Computed values

HfZrTi2Si8 (space group C222), neutral vacancy on the titanium sublattice (V_Ti), cell size N_atoms = 36; AM05; near-Fermi-level density of states (DOS, window half-width ≈ 0.4 eV): 0.385 states/eV per atom
IrO2 (iridium dioxide) (space group P4_2/mnm), neutral vacancy on the iridium sublattice (V_Ir), cell size N_atoms = 24; vdW-DF-cx; near-Fermi-level density of states (DOS, window half-width ≈ 0.4 eV): 0.545 states/eV per atom
Ag8SO3 (space group F-43m); r2SCAN+D3(BJ)-ATM (remark: doubtful: the cell and its end members may not have kept one structure); excess enthalpy over a mechanical mixture of Pn-3m Ag2O and Pn-3m Ag2S: 27.45 meV per atom
Cr3CoS4Br4, sheet; DFT (r2SCAN) (remark: doubtful: it includes the strain energy of another functional's geometry); E_f: -1.0 eV atom⁻¹